{"compound": "cubic perovskite TiPbO3", "method": "r2SCAN", "remark": "with spin-orbit coupling", "energy relative to the most stable decomposition products [meV atom⁻¹]": 35}
{"compound": "orthorhombic MgSiN2", "method": "DD-RSH-CAM", "computed lowest direct band-to-band transition energy minus band gap in DD-RSH-CAM [eV]": 0.47}
{"compound": "GaAgTeSe", "space_group": "I212121", "method": "an optimally tuned hybrid (PBE-based)", "SR exact-exchange weight from optimal tuning [%]": 31.0, "quadratic spread of the Wannier function used to tune the functional [Å²]": 3.21}
{"compound": "AgSeO3Cl", "space_group": "P-1", "method": "r²SCAN+rVV10", "computed energy band gap [eV]": 0.77}
{"compound": "NdCu2Sn2", "space_group": "C2/m", "method": "r²SCAN+rVV10", "shear modulus of elasticity [GPa]": 44, "Young's modulus of elasticity [GPa]": 115}
{"compound": "NbFe3Ba3Si2O14", "space_group": "P321", "method": "r²SCAN+U", "shear modulus of elasticity [GPa]": 39, "Young's modulus of elasticity [GPa]": 103}
{"compound": "ordered Hg0.2Cd0.8S", "space_group": "R3m", "method": "G₀W₀@r²SCAN (with r²SCAN's spin-orbit coupling added)", "computed minimum direct band gap (G0W0+SOC) [eV]": 1.60, "computed difference between the direct and fundamental band gaps (G0W0+SOC) [eV]": 0.00}
{"compound": "Cu2GeTe2Se", "space_group": "Imm2", "method": "r2SCAN", "remark": "−2.01 eV on another face", "r2SCAN adsorption energy of O relative to that of OOH [eV]": -2.33}
{"compound": "ZrTe (zirconium telluride)", "space_group": "P-6m2", "method": "PBEsol", "shear modulus of elasticity [GPa]": 62, "Young's modulus of elasticity [GPa]": 157}
{"compound": "Zr3SiO8", "space_group": "I-42m", "system": "Ar in an interstitial position (Ar_i)", "method": "r2SCAN", "remark": "with one O atom pushed out of its site", "relaxation volume of one Ar interstitial [Å^3]": 15.5}
{"compound": "AuI3", "space_group": "P21/c", "method": "r²SCAN+rVV10", "mass density [g cm⁻³]": 6.29, "energy relative to the most stable decomposition products [meV atom⁻¹]": 19, "cohesive energy per atom [eV/atom]": 2.07}
{"compound": "Cu2InAlTe4 (copper indium aluminum telluride)", "space_group": "I-4", "method": "an optimally tuned hybrid (PBE-based, with a spin-orbit correction)", "excess of the minimum direct energy gap over Eg as predicted by the optimally tuned hybrid [eV]": 0.00}
{"compound": "ZnBeSi2As4", "space_group": "I-4", "system": "Au replacing Be (Au_Be)", "method": "r²SCAN, against HSE06's band edges", "donor depth below Ec [eV]": 1.69, "acceptor level above the VBM [eV]": 0.63, "distance of the deepest charge transition level from the closer band edge [eV]": 0.63, "defect-related photoluminescence (PL) peak energy [eV]": 1.05, "defect capture barrier Eb (classical) [eV]": 3.25}
{"compound": "PuRhBi", "space_group": "Pnma", "method": "r²SCAN+rVV10", "atomic volume [Å3/atom]": 22.8}
{"compound": "Ga2Si2O7", "space_group": "C2/c", "method": "HSE06", "computed min. direct gap [eV]": 5.98}
{"compound": "Sr2La2O5 (strontium lanthanum oxide)", "space_group": "Cmcm", "method": "r2SCAN", "STH binding energy [eV]": 0.60, "STH level depth [eV]": 1.70, "STH level depth on oxygen [eV]": 1.70}
{"compound": "(001) NbLaNaKO5 surface", "space_group": "P4/nmm", "method": "r2SCAN", "surface energy γ [J/m^2]": 0.62}
{"compound": "RhPt", "space_group": "R-3m", "method": "r2SCAN", "atomic volume [Å3/atom]": 14.5}
{"compound": "La5AuTe4 (lanthanum gold telluride)", "space_group": "I4/m", "method": "r²SCAN+rVV10", "atomic volume [Å3/atom]": 33.1}
{"compound": "PHSF2", "space_group": "P21/c", "method": "r²SCAN+rVV10", "shear modulus of elasticity [GPa]": 6, "Young's modulus of elasticity [GPa]": 16}
{"compound": "MgIn2S4 (magnesium indium sulfide)", "space_group": "Fd-3m", "system": "(100) surface", "method": "r2SCAN", "remark": "may be polar", "surface energy γ [J/m^2]": 0.71}
{"compound": "YSbO4", "space_group": "P-1", "method": "HSE06", "computed energy band gap [eV]": 4.35}
{"compound": "HgCd2S3 (mercury cadmium sulfide)", "space_group": "Cc", "system": "neutral Cd monovacancy (V_Cd), μ_Cd at the Cd-rich limit", "method": "r²SCAN+rVV10", "formation energy E_f [eV]": 3.61}
{"compound": "Er2CuAl", "space_group": "Fm-3m", "method": "r²SCAN+rVV10", "atomic volume [Å3/atom]": 21.4}
{"compound": "SrAl2O4 (strontium aluminum oxide)", "space_group": "P63", "system": "F in an interstitial position (F_i)", "method": "the study of a defect (r²SCAN, against HSE06's band edges)", "E_f(defect) at EF = (EV + EC)/2 for the most favorable chemical potentials [eV]": 0.94, "interstitial incorporation energy of fluorine from its elemental phase, with the Fermi level at the centre of the band gap [eV]": -3.05}
{"compound": "La4YTe7 (lanthanum yttrium telluride)", "space_group": "Cm", "method": "r²SCAN+rVV10", "atomic volume [Å3/atom]": 35.4}
{"compound": "Mg-Au-In compound MgAu2In2", "space_group": "Pmmn", "method": "r2SCAN", "shear modulus of elasticity [GPa]": 28, "Young's modulus of elasticity [GPa]": 74}
{"compound": "LuAgSe2", "space_group": "P212121", "method": "HSE06", "computed min. direct gap [eV]": 2.01}
{"compound": "Be16Te7SeS8", "space_group": "I-4", "method": "r²SCANh", "total magnetic moment per atom [μ_B/atom]": 0.00}
{"compound": "(100) BiBO3 surface", "space_group": "P21/c", "method": "r2SCAN", "ionization potential [eV]": 5.95}
{"compound": "(C6H13N2)(H2AsO4)·H2O", "space_group": "P-1", "method": "G0W0 with the Bethe-Salpeter equation (from r²SCAN)", "computed optical gap E_opt from G_0W_0 plus the Bethe-Salpeter equation [eV]": 6.26, "lowest direct excitonic transition energy from G₀W₀ and the Bethe–Salpeter equation [eV]": 6.30, "computed Eb of the optical-gap exciton [eV]": 1.18}
{"compound": "MgGa2Te4 (magnesium gallium telluride)", "space_group": "I-4", "method": "r²SCAN+rVV10", "mass density [g cm⁻³]": 5.01, "energy relative to the most stable decomposition products [meV atom⁻¹]": -5, "cohesive energy per atom [eV/atom]": 3.13}